Be2Al3GaO8 (Pm, no. 6), Cd_Al center (site 2 of 3), on 1 of 9 sublattice sites; r2SCAN+D3(BJ)-ATM (remark: doubtful: it includes the strain energy of another functional's geometry); substitutional energy 7.88 eV
SnGe6Si (P3m1, no. 156), Al_Sn center, on 1 of 4 sublattice sites; GGA-PBEsol; substitutional energy -0.19 eV
Zn5S4Te (Cm, no. 8), P_S center (site 2 of 4), on 1 of 12 sublattice sites; AM05 (remark: doubtful: it includes the strain energy of another functional's geometry); substitutional energy 1.92 eV
hcp Tl, Pb_Tl center, -1% biaxial strain in the (0001) plane, 1/36 doping; GGA-PBE; substitutional energy -0.01 eV
TiSnO4 (Cmmm, no. 65), vanadium-on-Ti substitution, on 1 of 4 sublattice sites; r²SCAN (remark: doubtful: it includes the strain energy of another functional's geometry); substitutional energy 2.29 eV
rock salt NaBr (Fm-3m, no. 225), Hg_Na center, on 1 of 16 sublattice sites; PET-OMat-S+D3(BJ) (machine-learned potential); substitutional energy 3.42 eV
Na6O2BrCl (Fm-3m, no. 225), I_Br center, on 1 of 4 sublattice sites; r²SCAN; substitutional energy 0.67 eV
Ga2PSb (P3m1, no. 156), Pb_Ga center (next to 3 P and 1 Sb), on 1 of 18 sublattice sites; BLYP (remark: doubtful: it includes the strain energy of another functional's geometry); substitutional energy 0.95 eV